{"formula": "La2BiHfO4", "sg": "No. 123", "xc": "r²SCAN", "minimum ħω_p over polarizations [eV]": 0.09, "median-to-maximum ratio of the plasma frequencies along the three principal axes": 1, "solar absorptance of a flat surface [%]": 56, "visible light transmittance of a film 10 nm thick [%]": 88, "negative of the ratio of the real to the imaginary part of the permittivity at 633 nm": 0.00, "reflectivity at 633 nm [%]": 11}
{"formula": "Cu4SiS5", "sg": "No. 82", "xc": "r²SCAN", "minimum ħω_p over polarizations [eV]": 2.55, "median-to-maximum ratio of the plasma frequencies along the three principal axes": 0.90, "solar absorptance of a flat surface [%]": 64, "visible light transmittance of a film 200 nm thick [%]": 30, "negative of the ratio of the real to the imaginary part of the permittivity at 555 nm": 0.00, "reflectivity at 555 nm [%]": 10}
{"formula": "Sr2Nd4Y2Bi4O6Te", "sg": "No. 139", "xc": "r²SCAN", "minimum ħω_p over polarizations [eV]": 0.01, "median-to-maximum ratio of the plasma frequencies along the three principal axes": 1, "solar absorptance of a flat surface [%]": 51, "visible light transmittance of a film 10 nm thick [%]": 89, "negative of the ratio of the real to the imaginary part of the permittivity at 633 nm": 0.00, "reflectivity at 633 nm [%]": 46}
{"formula": "MgHf2N3", "sg": "No. 65", "xc": "r²SCAN", "minimum ħω_p over polarizations [eV]": 5.15, "median-to-maximum ratio of the plasma frequencies along the three principal axes": 0.91, "solar absorptance of a flat surface [%]": 44, "visible light transmittance of a film 200 nm thick [%]": 7, "negative of the ratio of the real to the imaginary part of the permittivity at 555 nm": 0.00, "reflectivity at 555 nm [%]": 26}
{"formula": "Dy2PS", "sg": "No. 166", "xc": "r²SCAN", "minimum ħω_p over polarizations [eV]": 5.07, "median-to-maximum ratio of the plasma frequencies along the three principal axes": 1, "solar absorptance of a flat surface [%]": 46, "visible light transmittance of a film 10 nm thick [%]": 82, "negative of the ratio of the real to the imaginary part of the permittivity at 633 nm": 0.00, "reflectivity at 633 nm [%]": 3}
{"formula": "SrLaC4", "sg": "No. 74", "xc": "r²SCAN", "minimum ħω_p over polarizations [eV]": 2.86, "median-to-maximum ratio of the plasma frequencies along the three principal axes": 0.72, "solar absorptance of a flat surface [%]": 49, "visible light transmittance of a film 10 nm thick [%]": 94, "negative of the ratio of the real to the imaginary part of the permittivity at 633 nm": 0.86, "reflectivity at 633 nm [%]": 35}
{"formula": "LiPo4Te3", "sg": "No. 152", "case": "wavelength: 633, thickness: 10", "xc": "r²SCAN", "minimum ħω_p over polarizations [eV]": 5.10, "median-to-maximum ratio of the plasma frequencies along the three principal axes": 0.90, "photon-energy span of the optically clear window above the lowest-lying plasmon mode [eV]": 0.15, "reflectivity at 633 nm [%]": 93, "negative of the ratio of the real to the imaginary part of the permittivity at 633 nm": 5.68, "lightness L*": 97}
{"formula": "Li3MgCu2Si2", "sg": "No. 115", "xc": "r²SCAN", "minimum ħω_p over polarizations [eV]": 5.26, "median-to-maximum ratio of the plasma frequencies along the three principal axes": 1, "solar absorptance of a flat surface [%]": 46, "visible light transmittance of a film 10 nm thick [%]": 52, "negative of the ratio of the real to the imaginary part of the permittivity at 633 nm": 0.00, "reflectivity at 633 nm [%]": 23}
{"formula": "Mg13GeO12", "sg": "No. 166", "xc": "r²SCAN", "minimum ħω_p over polarizations [eV]": 0.00, "median-to-maximum ratio of the plasma frequencies along the three principal axes": 1, "solar absorptance of a flat surface [%]": 63, "visible light transmittance of a film 200 nm thick [%]": 4, "negative of the ratio of the real to the imaginary part of the permittivity at 555 nm": 0.00, "reflectivity at 555 nm [%]": 25}
{"formula": "T′-La2PdO4", "xc": "r²SCAN", "minimum ħω_p over polarizations [eV]": 0.08, "median-to-maximum ratio of the plasma frequencies along the three principal axes": 1, "solar absorptance of a flat surface [%]": 81, "visible light transmittance of a film 10 nm thick [%]": 88, "negative of the ratio of the real to the imaginary part of the permittivity at 633 nm": 0.00, "reflectivity at 633 nm [%]": 12}
{"formula": "Ba4PbBi2SnO12", "sg": "No. 148", "xc": "r²SCAN", "minimum ħω_p over polarizations [eV]": 2.57, "median-to-maximum ratio of the plasma frequencies along the three principal axes": 1, "solar absorptance of a flat surface [%]": 73, "visible light transmittance of a film 200 nm thick [%]": 6, "negative of the ratio of the real to the imaginary part of the permittivity at 555 nm": 0.00, "reflectivity at 555 nm [%]": 13}
{"formula": "NaCu3S8", "sg": "No. 148", "xc": "r²SCAN", "minimum ħω_p over polarizations [eV]": 2.84, "median-to-maximum ratio of the plasma frequencies along the three principal axes": 1, "solar absorptance of a flat surface [%]": 54, "visible light transmittance of a film 10 nm thick [%]": 86, "negative of the ratio of the real to the imaginary part of the permittivity at 633 nm": 0.05, "reflectivity at 633 nm [%]": 21}
{"formula": "Li3MgHf8Zr4N16", "sg": "No. 139", "xc": "r²SCAN", "minimum ħω_p over polarizations [eV]": 5.21, "median-to-maximum ratio of the plasma frequencies along the three principal axes": 1, "solar absorptance of a flat surface [%]": 42, "visible light transmittance of a film 10 nm thick [%]": 89, "negative of the ratio of the real to the imaginary part of the permittivity at 633 nm": 0.00, "reflectivity at 633 nm [%]": 16}
{"formula": "LiCaO", "sg": "No. 131", "xc": "r²SCAN", "minimum ħω_p over polarizations [eV]": 1.95, "median-to-maximum ratio of the plasma frequencies along the three principal axes": 1, "solar absorptance of a flat surface [%]": 77, "visible light transmittance of a film 10 nm thick [%]": 81, "negative of the ratio of the real to the imaginary part of the permittivity at 633 nm": 0.00, "reflectivity at 633 nm [%]": 21}
{"formula": "GaHfNBr", "sg": "No. 59", "xc": "r²SCAN+rVV10", "minimum ħω_p over polarizations [eV]": 0.18, "median-to-maximum ratio of the plasma frequencies along the three principal axes": 0.90, "solar absorptance of a flat surface [%]": 48, "visible light transmittance of a film 10 nm thick [%]": 84, "negative of the ratio of the real to the imaginary part of the permittivity at 633 nm": 1.11, "reflectivity at 633 nm [%]": 57}
{"formula": "Ag3Br", "sg": "No. 139", "xc": "r²SCAN", "minimum ħω_p over polarizations [eV]": 0.98, "median-to-maximum ratio of the plasma frequencies along the three principal axes": 1, "solar absorptance of a flat surface [%]": 55, "visible light transmittance of a film 10 nm thick [%]": 41, "negative of the ratio of the real to the imaginary part of the permittivity at 633 nm": 0.00, "reflectivity at 633 nm [%]": 29}